compound; symmetry; case; method; remark; result
Al5Ba3; P63/mmc; -; r2SCAN; -; "vibrational free energy (50 K) 27 meV/atom; vibrational free energy (100 K) 21 meV/atom; vibrational free energy (200 K) -2 meV/atom; vibrational free energy (298 K) -37 meV/atom; vibrational free energy (600 K) -186 meV/atom; vibrational free energy (1000 K) -443 meV/atom"
RbZn(HSeO3)2Br; P2/c; holes; r2SCAN+SOC; -; "Seebeck coefficient at 900 K (doping 1e+18 per cm³) 755 μV/K; Seebeck coefficient at 900 K (doping 1e+19 per cm³) 556 μV/K; Seebeck coefficient at 900 K (doping 1e+20 per cm³) 358 μV/K; Seebeck coefficient at 900 K (doping 1e+21 per cm³) 157 μV/K"
SrNaP; P-62m; -; r2SCAN+rVV10 and r2SCAN; -; "strongest infrared line 198 cm-1; strongest infrared line's intensity 397 km/mol; total infrared intensity 1215 km/mol; highest polar longitudinal frequency 291 cm-1"
CdSiAsP; Cc; -; r2SCAN+SOC; -; "undoped conductivity over relaxation time (best conducting, 900 K) 0.00072 ×10¹⁸ per Ω m s; undoped conductivity over relaxation time (second, 900 K) 0.00066 ×10¹⁸ per Ω m s; undoped conductivity over relaxation time (third, 900 K) 0.00052 ×10¹⁸ per Ω m s"
In2ZnCu2S5; Cm; p-type carriers; r2SCAN+SOC; The undoped crystal's own electrons and holes change the coefficient by 10 μV/K or more up to 10¹⁹ per cm³ at 600 K and up to 10²⁰ at 900 K, and the second set's often at heavier doping and lower temperature too. Those values, of which some even have their sign reversed, hang on the gap, and on giving electrons and holes the same relaxation time. r2SCAN usually makes a gap too narrow. HSE06 gives these bands a gap of 1.17 eV; "Seebeck coefficient at 300 K (doping 1e+18 per cm³) 527 μV/K; Seebeck coefficient at 300 K (doping 1e+19 per cm³) 332 μV/K; Seebeck coefficient at 300 K (doping 1e+20 per cm³) 139 μV/K; Seebeck coefficient at 300 K (doping 1e+21 per cm³) 28 μV/K"
Fe2SeS; P4mm; evaluated at temperature T = 300 K; r2SCAN+rVV10; -; "lattice thermal conductivity 6.5 W/(m K); isotopically pure lattice thermal conductivity 6.5 W/(m K); lattice thermal conductivity in 100 nm grains 4.2 W/(m K); lattice thermal diffusivity 3.3 mm²/s; isochoric heat capacity 1.93 MJ/(m³ K); heat capacity weighted anharmonic linewidth percent of frequency 1.4"
Ba2InSbS5; Cmc21; -; HSE06+SOC; -; "undoped conductivity over relaxation time (a, 900 K) 0.00022 ×10¹⁸ per Ω m s; undoped conductivity over relaxation time (b, 900 K) 1.4e-05 ×10¹⁸ per Ω m s; undoped conductivity over relaxation time (c, 900 K) 5.1e-05 ×10¹⁸ per Ω m s"
HfCu2Se3; C2/m; -; r2SCAN+SOC; The undoped crystal's own electrons and holes change the coefficient by 10 μV/K or more up to 10¹⁸ per cm³ at 600 K and up to 10¹⁹ at 900 K, and the second set's often at heavier doping and lower temperature too. Those values, of which some even have their sign reversed, hang on the gap, and on giving electrons and holes the same relaxation time. r2SCAN usually makes a gap too narrow. HSE06 gives these bands a gap of 1.21 eV; "undoped conductivity over relaxation time (600 K) 0.0075 ×10¹⁸ per Ω m s; undoped conductivity over relaxation time (900 K) 0.14 ×10¹⁸ per Ω m s"
Ge5Si11; P1; -; r2SCAN; -; "electronic permittivity 12.6; ionic permittivity 0.02; refractive index 3.55; birefringence 0.007; reflectance below the gap 0.314; electronic polarisability 63.4 Å³ per formula unit"
SnPb3Te4; P4/mmm; 4f core orbital of lead, reference: lead, in space group 225; r2SCAN; -; "binding energy from the valence band top 137.50 eV; binding energy shift 0.60 eV; initial state part of the shift 0.11 eV; screening part of the shift 0.50 eV"
spherocobaltite (CoCO3); -; -; r2SCAN+U and HSE06; -; static dielectric constant 7.4
MnCo3Se4; P-43m; -; r2SCAN+U and PBEsol+U; -; "elastic constant (C11) 57.5 GPa; elastic constant (C12) 18.4 GPa; elastic constant (C44) 21.3 GPa"
Na2SeO4; Fddd; -; r2SCAN; -; computed least direct gap 4.44 eV
Bi2Pd2HfMg; I-42d; -; HSE06+SOC; -; "undoped conductivity over relaxation time (300 K) 1.8 ×10¹⁸ per Ω m s; undoped conductivity over relaxation time (600 K) 3.9 ×10¹⁸ per Ω m s; undoped conductivity over relaxation time (900 K) 6.9 ×10¹⁸ per Ω m s"
IrEuKH6; F-43m; -; r2SCAN; -; "mean phonon frequency (K) 158 cm-1; mean phonon frequency (Eu) 80 cm-1; mean phonon frequency (Ir) 114 cm-1; mean phonon frequency (H) 1119 cm-1"
Zn2Mo3O8; P63mc; -; r2SCAN+U; -; "largest longitudinal e 0.20 C/m²; largest longitudinal d 1.0 pC/N; largest shear d 2.2 pC/N; size of hydrostatic d 1.0 pC/N; largest longitudinal g 8.9 mV m/N; largest thickness coupling k2 0.2 %"
BiSiTe3; P-31m; at 300 K; r2SCAN+rVV10; -; "lattice thermal conductivity within one 100 nm grain (a) 1.9 W/(m K); lattice thermal conductivity within one 100 nm grain (b) 1.9 W/(m K); lattice thermal conductivity within one 100 nm grain (c) 0.53 W/(m K)"
Zr10Ge6C; P-31m; -; r2SCAN; -; phonon energy below which half of the resistivity at 77 K lies 14 meV
Cs2SnN6H12; P-3; -; r2SCAN+rVV10; without LO-TO splitting; highest zone-center phonon frequency 3513 cm-1
RbLiN2H4; Pnma; -; r2SCAN+rVV10; -; "vibrational free energy (50 K) 175 meV/atom; vibrational free energy (100 K) 173 meV/atom; vibrational free energy (200 K) 165 meV/atom; vibrational free energy (298 K) 150 meV/atom; vibrational free energy (600 K) 77 meV/atom; vibrational free energy (1000 K) -64 meV/atom"
ZnMgSe2; R3m; -; r2SCAN+rVV10 and r2SCAN; -; "largest shear thickness coupling k2 0.9 %; largest clamped film e31f 0.18 C/m²; largest harvesting figure 0.4 GPa"
AlSr2NaP3; C2/m; evaluated at temperature T = 300 K; r2SCAN; -; "frequency below which heat is carried in 100 nm grains (50%) 47 cm-1; frequency below which heat is carried in 100 nm grains (90%) 219 cm-1"
GaSrPO; P63mc; electron carriers; HSE06+SOC; -; "highest power factor over relaxation time (300 K) 24 ×10¹⁰ W/(m K² s); highest power factor over relaxation time (600 K) 69 ×10¹⁰ W/(m K² s); highest power factor over relaxation time (900 K) 120 ×10¹⁰ W/(m K² s)"
TlAcI; R-3m; at 300 K; r2SCAN+rVV10; -; "median speed (heat carriers along the worst direction) 0.51 km/s; median lifetime (heat carriers along the worst direction) 41 ps"
HgTl4Br6; P4/mnc; -; r2SCAN+rVV10; -; "rms displacement along one axis at 298 K (Tl) 0.185 Å; rms displacement along one axis at 298 K (Hg) 0.185 Å; rms displacement along one axis at 298 K (Br) 0.153 Å"
Cu2PO4F; C2/c; -; r2SCAN and HSE06; -; "electronic permittivity 3.21; refractive index 1.79; birefringence 0.027; reflectance below the gap 0.081; electronic polarisability 8.73 Å³ per formula unit; highest polar longitudinal frequency 1159 cm-1"
GaGeMoO6; P42nm; -; r2SCAN+U; -; "rms displacement at 298 K (O, c) 0.060 Å; rms displacement at 298 K (O, perpendicular to c) 0.068 Å"
CuY3SiS7; P63; p-type carriers; HSE06+SOC; -; "Seebeck coefficient at 300 K (doping 1e+18 per cm³) 573 μV/K; Seebeck coefficient at 300 K (doping 1e+19 per cm³) 376 μV/K; Seebeck coefficient at 300 K (doping 1e+20 per cm³) 189 μV/K; Seebeck coefficient at 300 K (doping 1e+21 per cm³) 61 μV/K"
OsZrSi; Pnma; -; r2SCAN+SOC; The undoped crystal's own electrons and holes change the coefficient by 10 μV/K or more up to 10²⁰ per cm³ at 300 K, up to 10²¹ at 600 K and up to 10²¹ at 900 K, and the second set's often at heavier doping and lower temperature too. Those values, of which some even have their sign reversed, hang on the overlap, and on giving electrons and holes the same relaxation time. HSE06 gives these bands a gap of 0.02 eV; "undoped Seebeck coefficient (c, 300 K) 20 μV/K; undoped Seebeck coefficient (c, 600 K) 6 μV/K; undoped Seebeck coefficient (c, 900 K) -25 μV/K"
AgAl(SeO4)2; C2/m; -; r2SCAN; "has imaginary modes; without LO-TO splitting"; highest zone-center phonon frequency 971 cm-1
CaIrSn2; Cmcm; -; r2SCAN; without LO-TO splitting; highest zone-center phonon frequency 205 cm-1
Sr3GeO5; P4/ncc; electron carriers; r2SCAN+SOC; -; "Seebeck coefficient at 300 K (doping 1e+18 per cm³) -378 μV/K; Seebeck coefficient at 300 K (doping 1e+19 per cm³) -190 μV/K; Seebeck coefficient at 300 K (doping 1e+20 per cm³) -58 μV/K"